La2AgAu3In4 (space group P-4m2) by r²SCAN => volume 24.2 Å³/atom
cesium lanthanum zinc selenide (CsLaZnSe3) (space group Cmcm, No. 63) by r2SCAN+rVV10 => mean electron mass 0.41 m_e